Simulation summary

Q: What does DFT (r2SCAN) give for a (210) slab of Mn2Li6ON2S [Pc, #7] (remark: perhaps lowered by a distortion)?
A: The surface energy is 0.88 J/m2.